Calculated properties

LaCo4B in P6/mmm, (10-12)-oriented surface by DFT (r2SCAN) → surface energy γ 1.80 J m-2
Ti3Zn2N in P4132, (221)-oriented surface by DFT (PBEsol) → surface energy γ 2.17 J m-2
AgSb2F12 in P-1, (101) surface by r2SCAN+rVV10 → surface energy γ 0.20 J m-2
Ba3Sb2O8 in R-3m, (01-18)-oriented surface by DFT (r2SCAN) → surface energy γ 0.67 J m-2
FeB-type ThSi, (210)-oriented surface by DFT (PBEsol) → surface energy γ 1.33 J m-2
Cu3In in P63/mmc, (11-20)-oriented surface by DFT (r2SCAN) → surface energy γ 1.18 J m-2
TiPd2 in I4/mmm, (112)-oriented surface by DFT (r2SCAN) → surface energy γ 1.78 J m-2
HfTa3N6 in P21/m, (101)-oriented surface by DFT (r2SCAN) → surface energy γ 1.98 J m-2